Calculated properties

Calculations on the reaction C3H4F3S* → C3H3F3 + SH* at a full inhibitor layer of CF3C2H4SH (bound by CF3C2H4SH → C3H4SF3* + ½ H2; 6.1 per nm²) on W(110) (clean surface) (1.48 nm² cell) with RPBE//r2SCAN+rVV10 (remark: r2SCAN+rVV10 missed its lab check on layers' densities and losses; a lower path may exist; from a constrained structure, not a true saddle; the products lie above the transition state; the saddle may be that of another motion) yield an energy barrier to reaction of 1.60 eV.

Calculations on the reaction C4H7O* + H2 → butanal + H* at a full inhibitor layer of butanal (bound by butanal → C4H7O* + ½ H2; 5.6 per nm²) on bare TiN(100) (1.78 nm² cell, gas at 10 Pa) with transition-state theory on rev-vdW-DF2//r2SCAN+rVV10 (remark: r2SCAN+rVV10 missed its lab check on layers' densities and losses) yield an Arrhenius parameter E_a for the rate constant from the adsorbed state at 250 °C of 0.70 eV, a log10 of the forward rate constant from the adsorbed state (s⁻¹) at 250 °C of 5.7, a log10 of the back-reaction rate constant in s⁻¹ at 250 °C of 12.3, an activation energy from the local Arrhenius slope for gaseous product desorption at 250 °C of 0.87 eV, a log10(k_des/s⁻¹) of the gaseous product at 250 °C of 10.6 and a log10 γ (γ = reaction probability per collision) at 250 °C of -11.5.

With optB88-vdW//r2SCAN+rVV10, we obtain for hydridodimethylaluminium adsorbed on a full inhibitor layer of aniline (bound by aniline → C6H6N* + ½ H2; 5.4 per nm²) on Cu(111) (clean surface) (1.48 nm² cell) (remark: not checked against measurements) an adsorption energy for molecular (undissociated) adsorption, negative if favourable of -0.47 eV.

Calculations on the reaction HfCl4 → HfCl3* + Cl* at a full inhibitor layer of butyltrihydroxysilane (bound by Si(nBu)(OH)3 → SiC4H11O3* + ½ H2; 5.1 per nm²), less one molecule per cell, on Ru(0001) (clean surface) (1.57 nm² cell) with rev-vdW-DF2//r2SCAN+rVV10 (remark: not checked against measurements; the reference layer relaxed to a lower form; the top may be a constrained point on the way into the layer) yield a transition-state energy referenced to the reactants at infinite separation of 0.59 eV and a transition-state energy difference between the inhibited and uninhibited surfaces (inhibited − uninhibited, each at its best site) of 2.91 eV.

Calculations on the reaction O-[C10H23Si]* + MoO2Cl2 → O-MoOCl2(O[C10H23Si])* at a full inhibitor layer of (dimethylamino)dimethyl(octyl)silane (bound by SiMe2(nOct)(NMe2) + H* → SiC10H23* + C2H7N; 2.8 per nm²), less one molecule per cell, on amorphous SiO2 with 4.1 OH/nm² (1.45 nm² cell, gas at 10 Pa) with transition-state theory on rev-vdW-DF2//r2SCAN+rVV10 (remark: not checked against measurements; one patch of a glass that a learned potential made; the product can fall back, so it assumes a further step that takes 1 s; the reference layer relaxed to a lower form; the slab has a lower form; with estimated vibrations) yield a log10 of the net rate per site in s⁻¹ at 250 °C, ignoring competing reactions of -13.4, a log10 of the net rate per site in s⁻¹ at 400 °C, ignoring competing reactions of -13.1 and a log10 of the net rate per site in s⁻¹ at 550 °C, ignoring competing reactions of -13.4.

Calculations on the reaction Ge2H6 → Ge2H5* + H* (with the H going to the surface's O) on amorphous HfO2 with 6.7 OH/nm² (1.19 nm² cell) with optB88-vdW//r2SCAN+rVV10 (remark: r2SCAN+rVV10 missed its lab check on barriers; one patch of a glass that a learned potential made; other bonds change too) yield a ΔE‡ (from the adsorbed state) of 0.72 eV and a transition-state energy referenced to the reactants at infinite separation of 0.03 eV.